First-principles data

LDA (VWN) run on TiZrS2Se2 in No. 164, point defect P_Se, 25% P finished: density of states within about 0.4 eV of the Fermi energy = 0.320 states/eV per atom